CdHgZnSe3 (space group P1), Cd_Hg^× (site 1 of 2), supercell of 24 atoms by BLYP → computed widest band gap in the vicinity of the Fermi level 0.438 eV, computed electronic gap between occupied and empty levels 0.438 eV
GeSi5 (space group Pmm2), B_Si (site 3 of 7), 10% B-doped by DFT-HSE06 → computed widest band gap in the vicinity of the Fermi level 0.561 eV, computed electronic gap between occupied and empty levels 0.000 eV
strontium scandate (SrSc2O4) (space group Cmcm), Pb_Sc, 1 out of 12 by r2SCAN+rVV10 → computed widest band gap in the vicinity of the Fermi level 1.397 eV, computed electronic gap between occupied and empty levels 0.264 eV
ordered Ga0.8Al0.2As (space group Cm) by DFT (LDA) → computed widest band gap in the vicinity of the Fermi level 0.568 eV, computed electronic gap between occupied and empty levels 0.568 eV; vs measured: Ga0.8Al0.2As (alloy, F-43m): band gap 1.76 eV (film, low temperature, -400 mV bias, photocurrent onset)
rock-salt SrS (space group Fm-3m) by evGW0@r2SCAN → computed widest band gap in the vicinity of the Fermi level 4.194 eV, computed electronic gap between occupied and empty levels 4.194 eV; vs measured: band gap 4.3 eV (rock salt, indirect)
ordered Cd0.4Zn0.6O (space group Imm2), Ga_Cd, 1 out of 6 by r2SCAN+D4 → computed widest band gap in the vicinity of the Fermi level 0.473 eV, computed electronic gap between occupied and empty levels 0.000 eV; vs measured: Cd0.4Zn0.6O (alloy, wurtzite, P63mc): optical gap 2.95 eV (direct, electrodeposited polycrystalline film, optical transmission)
P2WO8 (space group C2/m), As_P (site 2 of 2), 1 out of 8 by GW (G0W0 from r2SCAN) → computed widest band gap in the vicinity of the Fermi level 4.584 eV, computed electronic gap between occupied and empty levels 4.584 eV
MgCdZn2O4 (space group I-4m2), Ga_Cd, 1 out of 5 by DFT-HSE06 → computed widest band gap in the vicinity of the Fermi level 1.929 eV, computed electronic gap between occupied and empty levels 0.000 eV
Ga3AlPSb3 (space group Pmm2) by HISS+SOC → computed widest band gap in the vicinity of the Fermi level 0.816 eV, computed electronic gap between occupied and empty levels 0.816 eV
ordered Hf0.5Zr0.5O2 (space group I41md), Hf_Zr^×, supercell of 48 atoms by DSH → computed widest band gap in the vicinity of the Fermi level 7.025 eV, computed electronic gap between occupied and empty levels 7.025 eV
GaAl3P2As2 (space group Cmm2), v_P^×, supercell of 32 atoms by DD-r2SCANH (remark: doubtful: a hybrid seldom loses a moment, so this one has probably kept a false state from its start) → computed widest band gap in the vicinity of the Fermi level 1.395 eV, computed electronic gap between occupied and empty levels 0.000 eV, net spin magnetic moment per cell 0.000 μB, largest on-site spin moment 0.002 μB
ZrSn4S7Se3 (space group P3m1), P_Se (site 1 of 3), 1 out of 9 by HSE06+D3(BJ) (remark: doubtful: a missing or small moment may come from starting with too little spin, or none) → computed widest band gap in the vicinity of the Fermi level 0.798 eV, net spin magnetic moment per cell 0.000 μB, largest on-site spin moment 0.000 μB
Mg2CdSe3 (space group Cc) by DFT-PBEsol → computed widest band gap in the vicinity of the Fermi level 1.796 eV, computed electronic gap between occupied and empty levels 1.796 eV
Cd3HgZn2Se6 (space group Cm), neutral Cd vacancy (site 2 of 3), 36-atom cell by DFT-PBEsol → computed widest band gap in the vicinity of the Fermi level 0.485 eV, computed electronic gap between occupied and empty levels 0.000 eV
RbKS (space group Pnma) by HISS → computed widest band gap in the vicinity of the Fermi level 3.746 eV, computed electronic gap between occupied and empty levels 3.746 eV
SrY2Te4 (space group Cmcm), Bi_Te (next to 4 Y), 1 out of 16 by DFT-HSE06 (remark: doubtful: a hybrid seldom loses a moment, so this one has probably kept a false state from its start) → computed widest band gap in the vicinity of the Fermi level 0.476 eV, computed electronic gap between occupied and empty levels 0.000 eV, net spin magnetic moment per cell 0.000 μB, largest on-site spin moment 0.000 μB